Within r2SCAN+rVV10, the reaction Hf(OiPr)4 → C12H27HfO4* + H* (by C-H scission; Hf(OiPr)4 = tetraisopropoxohafnium) at a full inhibitor layer of butanethiol (bound by BuSH → C4H9* + S* + ½ H2; 2.7 per nm²), less one molecule per cell, on bare W(110) (1.48 nm² cell) (remark: an unconfirmed saddle; the inhibitors move aside, over an unknown barrier) is found to have a QTAIM charge of the reacting W atom at the transition state of 0.24 e, a QTAIM charge of the reacting C atom at the transition state of -0.23 e and a QTAIM charge of the reacting H atom at the transition state of -0.13 e.